Computed values

[PBEsol] Al2 Ru1 Sc3 (P4/mmm, tetragonal): average volume per atom = 18 Å^3/atom